Simulation summary

formula; space group; theory; formation enthalpy [eV per atom]; experiment
orthorhombic Ca2AgPaS5; Cmc2_1; r2SCAN+rVV10; -1.8; -
tetragonal Ni5SnS; P4/mmm; r2SCAN; -0.2; -
orthorhombic SrNiCuAl5; Imm2; r2SCAN; -0.4; -
tetragonal La2MgCSb; P4/mmm; r2SCAN; -0.6; -
RbLiGeF6; P312; r2SCAN; -3.0; -
orthorhombic Ag2IF; Cmce; r2SCAN+rVV10; -0.7; -
Ca3ScIn12; P4/mmm; r2SCAN; -0.4; -
Na3Mn3FeS8; R-3m; r2SCAN; -1.0; -
AgZn2PuO6; P1; r2SCAN+U; -1.7; -
trigonal KTlZnF6; P-31c; r2SCAN; -2.4; -
rhombohedral GaAl2C; R-3m; r2SCAN; 0.0; -
hexagonal KLaO2; P6_3/mmc; r2SCAN; -2.9; -
BaNiSi; P213; r2SCAN; -0.5; -
orthorhombic Na5AsS4Cl2; Amm2; r2SCAN+rVV10; -1.3; -
monoclinic Ba5Bi2; C2/c; r2SCAN+rVV10; -0.9; -
orthorhombic Pd3RhO6; Cmmm; r2SCAN; -0.6; -
orthorhombic LiCuPu2S5; Cmc2_1; r2SCAN; -1.5; -
CsErP4O12; P21/c; r2SCAN; -2.7; -
hexagonal ScRhAs; P-62m; r2SCAN; -1.2; -
rhombohedral CaGeTe2; R-3m; r2SCAN+rVV10; -0.9; -
trigonal Cs3RbW2S8; P-3m1; r2SCAN+rVV10; -1.1; -
tetragonal La6RhZn; I4/mmm; r2SCAN; -0.3; -
tetragonal calcium sulfate; I4_1/amd; r2SCAN; -2.4; CaSO4 (Cmcm): formation enthalpy = -1432.7 kJ/mol (298 K)
CuRhS2; P21/m; r2SCAN; -0.5; -
hexagonal Y3AgSiS7; P6_3; r2SCAN; -1.7; -
rhombohedral BaPtCuAl; R3m; r2SCAN; -0.7; -
tetragonal Cu6TiNbTe8; P-4m2; r2SCAN+rVV10; -0.3; -
orthorhombic Cs3GaBi2; Ibam; r2SCAN+rVV10; -0.5; -
tetragonal W8Fe; I4/mmm; r2SCAN; 0.1; -
BaNiSc2S4; Cmcm; r2SCAN; -2.0; -
triclinic La2RhRuO8; P-1; r2SCAN; -2.1; -
monoclinic Mn5Fe5Ga2; C2/m; r2SCAN; 0.0; -